Computed values

* tetraindium tritelluride [Pnnm]: r²SCAN+rVV10 modulus of rigidity (G) 18 GPa, Young's modulus 44 GPa
* CoNi6Al [Fm-3m]: r²SCAN modulus of rigidity (G) 100 GPa, Young's modulus 259 GPa
* IrIn5 [Pmma]: r²SCAN modulus of rigidity (G) 27 GPa, Young's modulus 73 GPa
* Ni4SiZn3 [P4/mmm]: r²SCAN modulus of rigidity (G) 67 GPa, Young's modulus 177 GPa
* B20 osmium monosilicide: r²SCAN modulus of rigidity (G) 88 GPa, Young's modulus 234 GPa
* chalcopyrite magnesium germanium phosphide: r²SCAN+rVV10 modulus of rigidity (G) 34 GPa, Young's modulus 89 GPa
* Cl6VZr [P-31c]: r²SCAN+D3 modulus of rigidity (G) 11 GPa, Young's modulus 26 GPa
* GeHfS [P4/nmm]: r²SCAN modulus of rigidity (G) 88 GPa, Young's modulus 217 GPa
* GeLi2Pd2 [R-3m]: r²SCAN modulus of rigidity (G) 43 GPa, Young's modulus 112 GPa
* KMn3O6 [C2/c]: r²SCAN+U modulus of rigidity (G) 32 GPa, Young's modulus 82 GPa
* GaPtSr2 [Amm2]: r²SCAN modulus of rigidity (G) 17 GPa, Young's modulus 44 GPa
* silicon monoselenide [Cmc21]: r²SCAN+D4 modulus of rigidity (G) 20 GPa, Young's modulus 48 GPa
* Ti2NbBi [P4/mmm]: r²SCAN+rVV10 modulus of rigidity (G) 66 GPa, Young's modulus 169 GPa
* Cl2NTb2 [P-3m1]: r²SCAN+D4 modulus of rigidity (G) 24 GPa, Young's modulus 61 GPa
* MnMoV6 [P4/mmm]: r²SCAN modulus of rigidity (G) 36 GPa, Young's modulus 99 GPa
* BaF6Ni2 [Pnma]: r²SCAN modulus of rigidity (G) 29 GPa, Young's modulus 77 GPa
* Ca2LaSi4 [Immm]: r²SCAN modulus of rigidity (G) 50 GPa, Young's modulus 121 GPa
* B3LaO10Sr4 [Cm]: r²SCAN modulus of rigidity (G) 33 GPa, Young's modulus 87 GPa
* Mg2HgTe3 [Cc]: r²SCAN modulus of rigidity (G) 14 GPa, Young's modulus 36 GPa
* SnAsTe3 [R3m]: r²SCAN modulus of rigidity (G) 11 GPa, Young's modulus 30 GPa
* PdYZn [Pnma]: r²SCAN modulus of rigidity (G) 25 GPa, Young's modulus 70 GPa
* D023-Ga3Zr [I4/mmm]: DFT-LDA modulus of rigidity (G) 82 GPa, Young's modulus 199 GPa
* RhSc4 [I4/m]: r²SCAN+rVV10 modulus of rigidity (G) 26 GPa, Young's modulus 70 GPa
* CuOZr3 [Cmcm]: r²SCAN modulus of rigidity (G) 70 GPa, Young's modulus 181 GPa
* Gd3Ni6Si2 [Im-3m]: r²SCAN modulus of rigidity (G) 68 GPa, Young's modulus 172 GPa
* wurtzite-stannite Ag2HgSe4Sn: r²SCAN+rVV10 modulus of rigidity (G) 11 GPa, Young's modulus 30 GPa
* Ca4GdSe5 [I4/mmm]: r²SCAN modulus of rigidity (G) 38 GPa, Young's modulus 94 GPa
* lead diselenide [Fd-3m]: r²SCAN modulus of rigidity (G) 12 GPa, Young's modulus 31 GPa
* MnOs [Pmma]: r²SCAN modulus of rigidity (G) 115 GPa, Young's modulus 291 GPa
* WC-type SeZr: r²SCAN+rVV10 modulus of rigidity (G) 80 GPa, Young's modulus 199 GPa
* Y3GaN2 [P63/mmc]: r²SCAN modulus of rigidity (G) 74 GPa, Young's modulus 182 GPa
* orthorhombic yttrium pentaphosphate: r²SCAN modulus of rigidity (G) 36 GPa, Young's modulus 93 GPa